We ran DFT (r2SCAN) on Hf0.5Zr0.5O2:Pb (3.12 cat%) in the monoclinic P21/c phase with compensating V_O on 1.56% of sites (unstressed, disorder represented by a single Zr16Hf15PbO63 quasirandom cell) (remark: not checked against measurements) and found that its computed band gap (counting any defect levels) is 3.34 eV. We ran HSE06 on r²SCAN+rVV10 geometries on α-PbO2-structured TiO2 with 1 Y_Ti and 1 Ta_Ti substitutions in 8 formula units (relaxed to zero stress, lowest-energy configuration sampled, SG C2) (remark: not checked against measurements; the α-PbO2-type cell is partly reconstructed; the α-PbO2-type cell's phonons weren't tested) and found that its computed band gap is 4.39 eV. We ran DFT (LDA) on a stack of α-In2Se3-type Ga2Se3 (fourfold side down), α-In2Se3-type Ga2Se3 (fourfold side down) and α-In2Se3-type Ga2Se3 (fourfold side up) (bottom to top) in AbBcA BcCaB CbAaC stacking (sites lettered from the bottom, anions in capitals) (remark: not checked against measurements; rough, as the gap is nearly or fully closed) and found that its computed band gap is 0.07 eV. When zinc blende AlN with Y on 33.3% of the cation sites (stress-free, one quasi-random Al32Y16N48 cell) is calculated with HSE06 on r²SCAN+rVV10 geometries (remark: this method missed its lab check), the computed band gap (counting any defect levels) is 3.70 eV. We ran HSE06 on r²SCAN+rVV10 geometries on tetragonal (P42/nmc) HfO2 with Y on 6.25% of the cation sites and Nb on 6.25% of the cation sites (stress-free, one quasi-random Hf28Y2Nb2O64 cell) (remark: not checked against measurements) and found that its computed band gap (counting any defect levels) is 4.86 eV. We ran r²SCAN+rVV10 on Ga-doped rutile TiO2 with 2 Ga replacing Ti and 1 O vacancy per 8 formula units ((110) film, biaxial strain ε = 0%, minimum-energy configuration among those sampled, Cm space group) (remark: not checked against measurements; for one orientation of the dopants) and found that its computed band gap is 2.45 eV. When HfO2:La (18.8 cat%) in the monoclinic P21/c phase with compensating V_O on 4.69% of sites (unstressed, disorder represented by a single Hf26La6O61 quasirandom cell) is calculated with hybrid DFT (HSE06) (remark: not checked against measurements), the computed band gap (counting any defect levels) is 5.46 eV. We ran DFT (r2SCAN) on cation–anion codoped Pca2₁ Hf0.5Zr0.5O2 (Ga on 3.12% of cation sites, F on 1.56% of anion sites) (unstressed, disorder represented by a single Zr16Hf15GaO63F quasirandom cell) (remark: not checked against measurements) and found that its computed band gap (counting any defect levels) is 4.54 eV. We ran HSE06 on r²SCAN+rVV10 geometries on Al-substituted polar orthorhombic HfO2 with Al on 6.25% of cation sites and 1.56% of the O sites vacant to compensate it (lattice-matched to the polar phase's (001) plane under 0% biaxial strain, own minimum-energy orientation, cation disorder from a single Hf30Al2O63 SQS) (remark: not checked against measurements) and found that its computed band gap (counting any defect levels) is 5.40 eV. We ran r²SCAN+rVV10 on F-substituted anatase TiO2 with 4 F on the O sublattice and 1 vacancy on the Ti sublattice per 8 f.u. (relaxed to zero stress, lowest-energy configuration sampled, SG P2) (remark: not checked against measurements) and found that its computed band gap is 2.53 eV. When cation–anion codoped Pca2₁ HfO2 (Ta on 12.5% of cation sites, N on 6.25% of anion sites) (unstressed, a single quasi-random Hf28Ta4O60N4 supercell, uniform P reversal in which polar and spacer layers trade places) is calculated with HSE06 on r²SCAN+rVV10 geometries, the computed band gap (at the transition state) is 4.51 eV. When Al-doped antipolar orthorhombic Pbca ZrO2 with 6.25% Al on the cation sites and 1.56% charge-compensating O vacancies on the O sites (lattice-matched to the polar phase's (111) plane under +3% biaxial strain, own minimum-energy orientation, cation disorder from a single Zr30Al2O63 SQS) is calculated with HSE06 on r²SCAN+rVV10 geometries (remark: not checked against measurements), the computed band gap (counting any defect levels) is 5.19 eV.